First-principles data

formula  system  functional  remark  result
gaseous GaMeI  name: iodo(methyl)gallium  ωB97M-V without VV10//ωB97X-D3(BJ)  not checked against measurements  mean static electronic polarizability 13.0 Å³
BI* + * → B* + I* on Mo(110), with * a surface site  -  RPBE//rev-vdW-DF2  no saddle was found on the path  energy of the proposed path's top above the adsorbed reactant 0.00 eV
hydroxylated (0001) surface of α-quartz SiO2 with 9.7 geminal silanol groups nm⁻²  etch step (*O)2Si(OH)2 + HF(g) + NH3(g) → (*O)SiF(OH)2 + *OH + NH3(g) (HF breaking the Si-O back bond, with NH3 as the proton's relay), 1.44 nm² surface cell  HSE06-D3(BJ)//r2SCAN+rVV10  not checked against measurements  co-adsorption energy of both molecules before reaction (negative if bound) -1.19 eV; reaction energy (from the separated reactants to the separated products) 0.59 eV; reaction energy (from the separated reactants to the separated products, at the best site found) -0.14 eV; reaction energy (from the separated reactants to the adsorbed products, before desorption) 0.04 eV
gas-phase ion-pair formation e⁻ + Rh(acac)3 → Rh(acac)2⁺ + acac⁻ + e⁻  acac: acetylacetonato  ωB97M-V//ωB97X-D3(BJ)  not checked against measurements; a ground state's spin is unsure  thermochemical threshold energy at 0 K 7.66 eV